At the spin-polarised G0W0@r²SCAN (with r²SCAN+U's spin-orbit coupling added) level, Ruddlesden-Popper Fe2O6Sr3 (start: r²SCAN) shows an Eg (r²SCAN+G₀W₀+SOC) of 2.76 eV, a splitting between majority- and minority-spin CBMs in r²SCAN-based G0W0 with spin-orbit interaction of 0.00 eV and a spin-orbit-corrected offset of the lowest empty d level above EC in single-shot GW starting from r2SCAN of 0.00 eV.